DFT results

HSE06 gives Cs6CdGe8 (Fmm2, No. 42) a magnetic moment of 0.0 μB/atom.

r²SCAN predicts that Mg4BeSi5F30 (R-3) has a magnetic moment of 0.0 μB/atom.

r²SCAN gives YSnRuO6 (P-31c) a magnetic moment of 0.0 μB/atom.

r2SCAN+rVV10 gives SrSn2 (R-3m, No. 166) a magnetic moment of 0.0 μB/atom.

r²SCAN predicts that Ag3InGeO5 (Amm2, No. 38) has a magnetic moment of 0.0 μB/atom.

r²SCAN gives ordered CaSn0.5Si0.5Te3 (Pbam, No. 55) a magnetic moment of 0.0 μB/atom.

r2SCAN+U predicts that CuMg4Ni3O8 (C2/m, No. 12) has a magnetic moment of 0.4 μB/atom.

r²SCAN gives Ni12Al11Si (P3) a magnetic moment of 0.0 μB/atom.

r2SCAN+rVV10 gives BiMoS3 (P2_1/c, No. 14) a magnetic moment of 0.0 μB/atom.

r2SCAN+rVV10 gives Cu5InO4 (P2_1/c, No. 14) a magnetic moment of 0.0 μB/atom.

r2SCAN+U+rVV10 predicts that Ga2TiO4Se (P1, No. 1) has a magnetic moment of 0.0 μB/atom.

r²SCAN predicts that SmAu4Al6 (I4/mmm, No. 139) (remark: 4f moments left out) has a magnetic moment of 0.0 μB/atom.